Simulation summary

* Cu2BiSbS4 (space group Pmn21): DFT (LDA) (remark: doubtful: it includes the strain energy of another functional's geometry) mixing energy relative to CuBiS2 and CuSbS2 in the Pnma structure 0.960 meV atom⁻¹
* PtNiGeSi (space group No. 31): DFT-PBEsol lattice parameter a 3.494 Å, cell parameter along the b axis 5.515 Å, unit-cell parameter c 5.849 Å, calculated density 10.45 g cm⁻³, nearest-neighbor distance averaged over all atoms 2.399 Å, shortest interatomic distance 2.370 Å
* TiNbO4 (space group No. 113): MACE-MPA-0 (machine-learned potential) incompressibility 195 GPa
* beta-Si3N4, C_N center (site 1 of 2), 1 in 16: SevenNet-0+D3(BJ) (machine-learned potential) substitutional energy 3.82 eV
* ordered Mg0.25Cd0.5Zn0.25S (space group No. 156), neutral V_Zn center, 32-atom cell: rSCAN computed max. energy gap near EF 1.709 eV, computed highest occupied to lowest unoccupied eigenvalue gap 0.170 eV
* In2Ga3AlN6 (space group No. 8), neutral Al_Ga center (site 2 of 3), 36-atom cell, from the pure elements: PET-MAD-S 1.6 (machine-learned potential) defect formation enthalpy ΔHf -1.93 eV
* CuCrS2 (space group No. 160), Mn_Cr center, 1 in 7: DFT-r2SCAN lattice parameter a 3.525 Å, unit-cell parameter c 18.32 Å, mean distance between the dopant and its 7 nearest neighbours 2.517 Å, ΔV/V (per-atom volumes) 0.625 %
* MgLu2Ga (space group No. 225), (110)-oriented surface, 5.0 Å film: DFT-PBEsol nearest-neighbor distance averaged over all atoms 2.949 Å, height difference between the highest and lowest nuclei in the film 3.782 Å, shortest interatomic distance 2.863 Å
* SbCrO3 (space group No. 155): DFT-PBE magnetic moment 0.60 μ_B/atom
* ordered In0.75Ga0.25Se0.75S0.25, sheet: DFT-PBEsol mixing enthalpy ΔH_mix with respect to In3GaSe4 and In3GaS4 in the same 2D structure 0.334 meV atom⁻¹
* ordered W0.5Mo0.5S2 (space group No. 51), neutral V_S center (next to 1 Mo and 2 W), 24-atom cell, from the pure elements: rev-vdW-DF2 defect formation enthalpy ΔHf 3.37 eV
* MoW2N3 (space group No. 155), neutral B_i center, 24-atom cell, from the pure elements: revTPSS (remark: doubtful: it includes the strain energy of another functional's geometry) defect formation enthalpy ΔHf 3.58 eV